Computed values

Formula & Space group & Theory & Remark & Formation energy [eV/atom] \\
\hline
PbHg3S4 & I-42m, tetragonal & WC & doubtful: it includes the strain energy of another functional's geometry & -0.21 \\
MgLu2GeO6 & R3, rhombohedral & SevenNet-0+D3(BJ) (machine-learned potential) & - & -3.00 \\
Sr2Mn2SnGe & Imma, orthorhombic & HSE06 hybrid DFT & not the ground state; doubtful & -0.49 \\
Ba2AlInO5 & Fmm2, orthorhombic & PBEsol+D3(BJ) & doubtful: it includes the strain energy of another functional's geometry & -2.59 \\
Sr2BeAs2 & Cmc21, orthorhombic & PET-OMat-S (machine-learned potential) & - & -0.88 \\
CsZnI3 & Cmc21, orthorhombic & MS-B86bl & doubtful: it includes the strain energy of another functional's geometry & -1.02 \\
Co2Zn2Ge & P-3m1, trigonal & DFT (PBEsol) & - & -0.11 \\
CuAuSn & F-43m & HSE06 hybrid DFT & doubtful: it includes the strain energy of another functional's geometry & -0.03 \\